DFT results

- bare (10-10)-oriented GaN surface, ordered monolayer of the phosphonic acid C6H2F5O3P (R-PO(OH)2 → RPO3H* + H*, R = pentafluorophenyl, H* on a surface anion), 3.04 molecules/nm², 1 per cell: rev-vdW-DF2 (remark: not checked against measurements; protons moved, so the layer isn't quite the equation's product) energy of reaction per attached molecule starting from the unfunctionalised substrate and the gas (negative if downhill) -5.54 eV, areal reaction energy ΔE/A (uncoated surface and gas as reference, ΔE < 0 favorable) -16.9 eV/nm²
- Cl-doped CdTe (F-43m, 2.3×10²⁰ cm⁻³, 1.56% of Te sites substituted), without spin-orbit coupling, r2SCAN+rVV10 cell size and shape kept as before doping, periodically spaced neutral dopants: DFT (r2SCAN) (remark: not checked against measurements) n/N_D 1
- 4H-carborundum, defect pair of a substitutional Ti impurity at the Si site and a Si antisite on the C site, 4H polytype, charge -1, spin 1/2, on the quasi-cubic site of C and the quasi-cubic site of Si, about Cs symmetry, nucleus: Si with 4 C at 1.83 to 1.95 Å and 1 Ti at 2.64 Å, 2.64 Å from the atom with the most spin, mean of 2 alike: r2SCAN on HSE06 geometries (remark: a mean over unlike nuclei or directions) local spin population from Voronoi analysis 0.035 electrons
- the reaction TiBr4* → TiBr3* + Br* on Si-terminated C54-TiSi2(111) precovered with 17.6 H per nm², 1.36 nm² cell: harmonic transition-state theory on rev-vdW-DF2 (remark: this method missed its lab check on clean surfaces' barriers; the layer has a lower arrangement that the search missed; the surface itself rearranges; the search may have missed a lower arrangement of the layer; may include a further rebuilding of the surface; may be too fast, as any rise to the separated fragments isn't counted) log10 of the reactive uptake coefficient at 300 °C, excluding site blocking by the layer -7.4
- NbC in Fm-3m, B trapped at a vacancy of C, B next to 6 Nb: DFT (r2SCAN) shortest boron-niobium distance 2.26 Å, d(B–V_C) with the vacancy at the nearest ideal C site 0.00 Å
- Sc-doped monoclinic Hf0.75Zr0.25O2 (P21/c) with Sc on 12.5% of cation sites and charge-compensating vacancies on 3.12% of O sites, zero pressure, one Hf21Zr7Sc4O62 SQS: r2SCAN+rVV10 CN_eff(Sc) 6.1, average first-shell bond length of Sc 2.121 Å, CN_eff(Hf) 6.5, average first-shell bond length of Hf 2.117 Å, CN_eff(Zr) 6.6, average first-shell bond length of Zr 2.140 Å
- monoclinic hafnium(IV) oxide, defect pair of a substitutional Ta impurity at the Hf site and a substitutional N impurity at the O site, charge +1, spin 1/2, on the O site with 3 Hf at a mean 2.08 Å, about C1 symmetry, nucleus: O with 3 Hf at 2.05 to 2.13 Å, 2.79 Å from the atom with the most spin: DD-PBE0 on HSE06 geometries (remark: this charge is never the stable one; the sign means little, as η is near 1) ¹⁷O nuclear quadrupole coupling e²Qq/h 0.61 MHz
- surface reaction HF(a) → F(a) + H(a) over Si-terminated NbSi2(10-12) precovered by F at 16.3 per nm², A = 1.53 nm²: RPBE//rev-vdW-DF2 (remark: the surface itself rearranges; the layer has a lower arrangement that the search missed; the barrier may be too high, as the path starts above the reactants' lowest state; the layer rearranges into a higher form than its reference, and a lower one may exist; may include a further rebuilding of the surface) activation barrier relative to the adsorbed reactant 1.67 eV
- a-InGaZnO4 at a low density of 5.24 g/cm³, H atom (of a hydroxyl; nearest O at 0.963 and 3.34 Å; its O has Zn at 2.00 Å (which has 3 O), In at 2.14 Å (5 O)) at interstitial H (charge -1; as a hydroxyl; nearest metals Zn at 2.6 Å, In at 2.7 Å, Ga at 3.4 Å, Ga at 3.5 Å and Zn at 3.6 Å): DFT (r2SCAN) (remark: such values missed their lab check, which had only other elements; a learned potential made the glass; metals trap two of the electrons, and in HSE06 such forms are almost never as stable as charge +1; includes a lasting rearrangement of the glass) ²H C_Q 0.313 MHz, η_Q 0.04
- zinc-blende ZnS(110), with one H2S for each top Zn, a third of them split into SH and H, reaction S-H* + AlMe3 → S-AlMe2* + CH4 (first ligand exchange), surface supercell of 1.22 nm²: transition-state theory on ωB97M-V//r2SCAN+rVV10 (remark: r2SCAN+rVV10 missed its lab check on barriers; the reference surface relaxed to a lower form) log10 k_ads→TS (k in s⁻¹) at 100 °C 7.5, log10 k_ads→TS (k in s⁻¹) at 200 °C 8.5, log10 k_ads→TS (k in s⁻¹) at 300 °C 9.2, log10 k_ads→TS (k in s⁻¹) at 400 °C 9.6
- cubic boron nitride, defect pair of a B-site vacancy and a substitutional C impurity at the N site, charge -1, spin 1/2, about Cs symmetry, nucleus: N with 3 B at 1.48 to 1.50 Å, 2.76 Å from the atom with the most spin: r2SCAN on HSE06 geometries ¹⁴N quadrupole coupling constant e²qQ/h -2.30 MHz, local spin population from Voronoi analysis -0.051 electrons
- second transition state in the aqueous oxidation of the Ge-Ge bond of Ge(GeH3)2(OH)-GeH3 (a cluster model of germanium) by H2O2 with HF, 3 further explicit waters, etchant at 1 mol/L, its parts already together, multistep oxidation; at this point: Ge-O forms, Ge-Ge breaks, O-O breaks and H transfer: B3LYP-D4/C-PCM distance between the central Ge and the leaving Ge 2.553 Å, imaginary frequency (absolute value) 509 1/cm